| compound | symmetry | theory | result |
|---|---|---|---|
| InS | Pnnm, orthorhombic | r²SCAN | In 5s orbital occupancy per atom 1.1; In 5s-band center vs. VBM (occupied states) -5.03 eV; In 5p orbital occupancy per atom 1.6; S 3p orbital occupancy per atom 4.6; S 3p-band center vs. VBM (occupied states) -2.44 eV |
| Y₂PdZn | P4/mmm, tetragonal | r²SCAN | Y 4d orbital occupancy per atom 2.2; occupied Y 4d band centre relative to EF -1.99 eV; Pd 4d orbital occupancy per atom 9.3; occupied Pd 4d band centre relative to EF -3.30 eV; Zn 3d orbital occupancy per atom 9.9; occupied Zn 3d band centre relative to EF -7.26 eV |
| Fe3OF5 | P1 | r2SCAN+U | Fe 3d orbital occupancy per atom 6.0; Fe 3d-band center vs. VBM (occupied states) -4.54 eV; O 2p orbital occupancy per atom 5.2; O 2p-band center vs. VBM (occupied states) -3.40 eV; F 2p orbital occupancy per atom 5.7; F 2p-band center vs. VBM (occupied states) -5.77 eV |
| C₇H₉N₂NaO₆ | P-1, triclinic | r2SCAN+rVV10 | C 2p orbital occupancy per atom 2.6; C 2p-band center vs. VBM (occupied states) -5.46 eV; O 2p orbital occupancy per atom 4.7; O 2p-band center vs. VBM (occupied states) -4.05 eV; N 2p orbital occupancy per atom 3.0; N 2p-band center vs. VBM (occupied states) -6.70 eV |
| MgSiO₃ orthopyroxene | - | r²SCAN | Si 3p orbital occupancy per atom 0.9; Si 3p-band center vs. VBM (occupied states) -4.39 eV; O 2p orbital occupancy per atom 5.3; O 2p-band center vs. VBM (occupied states) -2.59 eV |
| V₂MoTe₆ | C2/m, monoclinic | r2SCAN+rVV10 | Te 5p orbital occupancy per atom 4.2; occupied Te 5p band centre relative to EF -3.06 eV |
| YCm5N6 | C2/m | r²SCAN | Y 4d orbital occupancy per atom 1.4; occupied Y 4d band centre relative to EF -2.77 eV; Cm 6d electron count per atom (filled states) 1.5; occupied Cm 6d band center relative to the Fermi level -2.89 eV; Cm 5f electron count per atom (filled states) 7.1; occupied Cm 5f band center relative to the Fermi level -2.72 eV |
| AuAs2Te | P2/m | r²SCAN | Au 5d orbital occupancy per atom 9.5; occupied Au 5d band centre relative to EF -4.89 eV; As 4s orbital occupancy per atom 1.8; occupied As 4s band centre relative to EF -10.92 eV; As 4p orbital occupancy per atom 3.4; occupied As 4p band centre relative to EF -3.66 eV |
| CeIr₂Zn₂₀ | Fd-3m, cubic | r²SCAN | Zn 3d orbital occupancy per atom 10; occupied Zn 3d band centre relative to EF -7.55 eV |
| Sc₈C₃NS₃ | R-3m, rhombohedral | r²SCAN | S 3p orbital occupancy per atom 4.8; occupied S 3p band centre relative to EF -4.74 eV |
| C₁₁H₂₄BrNO₂ | P-1, triclinic | r2SCAN+rVV10 | C 2p orbital occupancy per atom 3.0; C 2p-band center vs. VBM (occupied states) -4.41 eV; H 1s orbital occupancy per atom 0.7; H 1s-band center vs. VBM (occupied states) -4.70 eV; O 2p orbital occupancy per atom 4.6; O 2p-band center vs. VBM (occupied states) -4.05 eV |
| Sb2OTe2 | C2/m | r2SCAN+rVV10 | Te 5s orbital occupancy per atom 1.9; Te 5s-band center vs. VBM (occupied states) -10.89 eV; Te 5p orbital occupancy per atom 4.3; Te 5p-band center vs. VBM (occupied states) -2.30 eV |